Calculated properties

HSE06 run on Cu5NiRu2 (P3m1, trigonal) (remark: doubtful: it includes the strain energy of another functional's geometry) finished: formation enthalpy = 0.20 eV per atom